Crystal	Symmetry	Functional	Atomic volume [A^3/atom]
KNaMnAs2O6	P21	r²SCAN+U	16.9